DFT results

| Formula | Symmetry | System | Method | Result |
|---|---|---|---|---|
| Mg2NbPd3 | P4/mmm | (110) surface, 10.3 Å film | r2SCAN+D3(BJ)-ATM | work function 4.1 eV |
| Pd5SnSi (palladium tin silicide) | P4/mmm, #123 | neutral missing Sn atom, pure-element reservoirs, 28-atom supercell | PBEsol | defect formation enthalpy ΔHf 3.8 eV |